First-principles data

r²SCAN+SOC gives a neutral N vacancy (next to 3 W and 3 Zr) in ZrNbW2N4 (space group P-6m2) (32-atom cell, from the pure elements) a defect formation energy of 1.9 eV.
PET-OMat-S+D3(BJ) (machine-learned potential) predicts that a neutral In-on-Sr antisite in SrIn2N2 (space group P63/mmc) (40-atom cell, from the pure elements) has a defect formation energy of 3.1 eV.
PBEsol predicts that a neutral Ga-on-La antisite in LaGaSe2 (space group Pmc21) (32-atom cell, from the pure elements) has a defect formation energy of 5.0 eV.
vdW-DF gives a neutral vacancy on the O sublattice (site 2 of 4) in magnesium zinc oxide (Mg$_{3}$Zn$_{4}$O$_{7}$) (space group C2, no. 5) (28-atom supercell, elemental reference states) (remark: doubtful: it includes the strain energy of another functional's geometry) a defect formation energy of 4.3 eV.
SevenNet-0 (machine-learned potential) predicts that a neutral native Ga interstitial in scandium gallium aluminum nitride (ScGa$_{3}$Al$_{2}$N$_{6}$) (space group R3, no. 146) (48-atom supercell, elemental reference states) has a defect formation energy of 5.1 eV.
LDA gives neutral antisite S on the Ge sublattice (site 4 of 8) in Ge$_{8}$SSe$_{3}$Te$_{4}$ (space group Pm, no. 6) (32-atom supercell, elemental reference states) (remark: doubtful: it includes the strain energy of another functional's geometry) a defect formation energy of 0.9 eV.
r²SCAN+SOC predicts that a neutral vacancy on the Pt sublattice (5-fold site) in intermetallic Sr$_{3}$Pt$_{4}$Ga$_{7}$ (space group P$\bar{1}$, no. 2) (28-atom supercell, elemental reference states) (remark: doubtful: it includes the strain energy of another functional's geometry) has a defect formation energy of 2.2 eV.
r²SCAN+rVV10 gives a neutral vacancy on the Mo sublattice (next to 3 S and 3 Se) in Mo$_{2}$SSe$_{2}$Te (space group Pmn2$_{1}$, no. 31) (24-atom supercell, elemental reference states) a defect formation energy of 5.4 eV.